First-principles data

With r2SCAN, we obtain for a self-supporting film (orientation (110), thickness 0.21 nm) of OsSi (space group Pm-3m) (thickness of 1 atomic plane) (remark: not checked against measurements; magnetic here, unlike the bulk, perhaps spuriously) an excess energy over the bulk crystal (0 K) of 1.677 eV/atom and an excess energy per nominal surface area (0 K) of 2.20 J/m².

With RPBE on rescaled r2SCAN geometries, we obtain for a self-supporting film (orientation (0001), thickness 0.7 nm) of Ti (space group P6<sub>3</sub>/mmc) (3-layer slab) (remark: not checked against measurements) an excess energy over the bulk crystal (0 K) of 0.580 eV/atom and an excess energy per nominal surface area (0 K) of 1.83 J/m².